PET-OMat-S (machine-learned potential) gives NbTa$_3$HfC$_5$ (#44) (-0.75% isotropic strain within the (001) plane) an elastic strain energy of 2.357 meV per atom and a ⟨σ$_∥$⟩ (tension positive) of -4.415 GPa.
SevenNet-0+D3(BJ) (machine-learned potential) gives BC$_2$N (#25) (-2.25% isotropic strain within the (100) plane) (remark: without LO-TO splitting) a highest-frequency Γ mode without LO–TO splitting of 1183 1/cm.
vdW-DF-C09 gives SnCuLu (#186) (+0.8% isotropic strain within the (10-10) plane) an electronic density of states near the Fermi level (within about 0.2 eV) of 0.154 states/eV per atom, an elastic strain energy of 1.298 meV per atom and a ⟨σ$_∥$⟩ (tension positive) of 1.288 GPa.
DFT-PBEsol gives Pt$_2$LaSi (#166) (same cell size and shape as LaNi$_2$Si) an electronic density of states near the Fermi level (within about 0.2 eV) of 0.445 states/eV per atom and an average band velocity magnitude at E$_F$ of 6.583 10⁵ m/s.
SevenNet-l3i5 (machine-learned potential) gives SnTiS$_4$ (#74) a ΔE$_f$ of -0.8 eV per atom.
DFT-PBE predicts that AlSbO$_4$ (#4) (under an applied pressure of 1.5 GPa) has an enthalpy with the P3121 phase taken as zero of 45.76 meV per atom.
SevenNet-l3i5 (machine-learned potential) gives Sb (#221) a G$_{VRH}$ of 18.98 GPa, a Hill-averaged Young's modulus of 50.87 GPa, a c$_{11}$ of 107.4 GPa, a c$_{12}$ of 25.66 GPa, a c$_{44}$ of 10.71 GPa and an isotropic Poisson ratio (VRH) of 0.340. Experimentally, Sb (R-3m) has a shear modulus of 21 GPa (polycrystal). Experimentally, Sb (rhombohedral, R-3m) has a Young's modulus of 78 GPa. Experimentally, Sb (α-As type, R-3m) has a Poisson's ratio of 0.25.
PET-OMat-S (machine-learned potential) gives ScVC2 (R-3m) a ΔE$_f$ of -0.5 eV per atom.
PBE+SOC predicts that AlBN2 (P3m1) has a calculated band gap of 4.2 eV.
DFT-PBEsol gives Al$_4$P$_2$AsSb (#25) an average electron effective mass of 0.27 mₑ.
PET-MAD-S 1.6 (machine-learned potential) predicts that WTa (#221) has a G$_{VRH}$ of 57.65 GPa, a Hill-averaged Young's modulus of 156.8 GPa, a total energy with respect to the Cmmm structure of -21.85 meV per atom, an isotropic Poisson ratio (VRH) of 0.360, a v$_L$ (polycrystal) of 3.828 km/s and a polycrystalline shear wave velocity of 1.791 km/s.
LAK predicts that Ca2TiSiO6 (P4/mmm) (-0.5% uniaxial strain along [110]) (remark: doubtful) has an average electron effective mass of 0.63 mₑ.
MACE-MPA-0 (machine-learned potential) predicts that NiCu$_3$ (#221) has a ΔE$_f$ of 0.0 eV per atom.
DFT-PBEsol predicts that NbAlSr$_3$O$_7$ (#107) has a ΔE$_f$ of -3.0 eV per atom.
MACE-MPA-0 (machine-learned potential) predicts that Sc2GaAlS5O (Cm) (remark: without LO-TO splitting) has a highest-frequency Γ mode without LO–TO splitting of 532 1/cm.
DFT-PBE gives SnPbO$_3$ (#221) (same cell size and shape as BaSnO$_3$) an incompressibility of 116 GPa.